- Ba4P2O (Cmce): r²SCAN+rVV10 shifted to the HSE06 gap refractive index n$_a$ at 589 nm 3.05, real part of the refractive index for E ∥ b at 589 nm 3.12, refractive index along the c axis at 589 nm 3.37